DFT results

Calculations on GdGe₂₆Si₂₆P [R3m, #160] with DFT (r2SCAN) yield a magnetic moment per atom of 0.00 μB/atom.